Simulation summary

At the HSEsol level, Pb substituting for Ga (Pb_Ga) (site 2 of 2) in Rh4CuZnGa2 in P4/mmm (1 in 8) shows a density of states within about 0.4 eV of the Fermi energy of 0.339 states/eV per atom.
According to r²SCAN+SOC, Zn substituting for Ga (Zn_Ga) in Sr2Au3Ga in Pmm2 (1 in 4) (remark: doubtful: it includes the strain energy of another functional's geometry) has a substitutional energy of 0.27 eV.
At the PBEsol level, Ga substituting for Hg (Ga_Hg) (site 1 of 3) in wattersite CrHg5O6 (1 in 10) shows a substitutional energy of -2.92 eV.
According to LDA, MgSc2In in Cmcm has a density of states within about 0.4 eV of the Fermi energy of 0.838 states/eV per atom.
At the PBEsol level, Ge2SnSiO8 in Imm2 shows a V/N of 9.7 A^3/atom.
According to LDA, Ag substituting for Rh in Ca2Rh3Pt in R-3m (1 in 12) has a density of states within about 0.4 eV of the Fermi energy of 0.741 states/eV per atom.
At the r2SCAN level, Ir2InO6 in P-31m shows a density of states within about 0.4 eV of the Fermi energy of 0.478 states/eV per atom, a spin polarization around the Fermi energy of -45.10 % and a largest local magnetic moment (spin contribution) of 0.743 μB.
At the r²SCAN+D3(BJ) level, As substituting for S (As_S) (next to 2 Sc and 1 Ta) in ScTaS4 in P2/m (1 in 16) shows a calculated energy gap between occupied and unoccupied states of 0.000 eV.
At the r2SCAN level, the (100) surface of SrLa4Pt4 in I4/m (9.5 Å film) shows a calculated bandgap energy of 0.00 eV.
At the HSE12s level, Sn substituting for Bi (Sn_Bi) in Nb5Bi in C2/m (1 in 4) shows a density of states within about 0.4 eV of the Fermi energy of 0.620 states/eV per atom.
According to HSE06, a neutral F monovacancy (V_F) in LiSrCuF6 in P312 (27-atom cell) has a largest displacement magnitude among host-lattice atoms of 0.523 angstrom.
According to rVV10, RhClI2 in C2/m (remark: without LO-TO splitting) has an ω_max(Γ) of 253 cm-1.
At the PBEsol level, the (100) face of Ca2PtO4 in Pbam (8.6 Å film) shows an EA of 3.79 eV.
At the r2SCAN level, a neutral Ba monovacancy (V_Ba) in Ba2Au3AgGa4 in P-4m2 (30-atom cell) shows an average outward relaxation of the first-neighbor shell around the defect of -0.058 angstrom and a largest displacement magnitude among host-lattice atoms of 0.161 angstrom.
At the TM level, the (110) face of Sn2MnTe4 in C2/m (11.7 Å film) shows a magnetic moment of 0.51 Bohr magnetons per atom.
According to HSE06, a neutral In vacancy in YInAl2N4 in I-4 (40-atom cell, from the pure elements) (remark: doubtful: it includes the strain energy of another functional's geometry) has a defect formation enthalpy ΔH_f of 5.47 eV.